Calculated properties

Within HSE06, Li3Y2ScS3Te3 (P31m) (remark: doubtful: it includes the strain energy of another functional's geometry) is found to have an enthalpy of mixing ΔH_mix from the P3m1 end members LiYSTe and LiScSTe of 4.804 meV/atom.